First-principles data

monoclinic TaVSi6C8 (space group Pm) (uniaxial strain ε = +1.5% along [100]) was studied in r2SCAN, where its magnetic moment per atom equals 0.1 μ_B/atom. Within AM05, rhombohedral AgI3 (space group R-3m) is found to have an atomic volume of 39 Å³/atom. Within HSE06, CsUCuSe3 (space group Cmcm) (+1.5% biaxial strain in the (100) plane, other dimensions held) is found to have a largest on-site spin moment of 1.953 μ_B. Mg2Fe3In (space group R-3m) was studied in PET-OMat-S (machine-learned potential) (remark: without LO-TO splitting), where its maximum zone-center phonon frequency (no LO-TO splitting) equals 280 1/cm.